DFT-r2SCAN gives a (100) slab of NiCu₃ (I4/mmm) (8.9 Å thick) an E_vac − E_F of 4.71 eV.